{"formula": "reduced-density amorphous InGaZnO₄ (ρ = 5.53 g cm⁻³)", "case": "O atom (bonded to 1 In, 1 Ga and 1 Zn; 3.73 Å from the defect) at interstitial H (charge +1; as a hydroxyl; nearest metals Zn at 2.3 Å, Ga at 2.5 Å, In at 2.6 Å, Zn at 2.8 Å and In at 2.9 Å)", "xc": "r²SCAN", "remark": "not checked against measurements; a learned potential made the glass; without the cell's charged background, about 0.2 eV higher per unit of positive charge; with the core hole its sign may differ", "initial-state O 1s binding-energy shift (relative to its element's mean in the defect-free film) [eV]": -0.19, "initial-state O 1s binding-energy shift (relative to the same atom without the defect) [eV]": 0.05}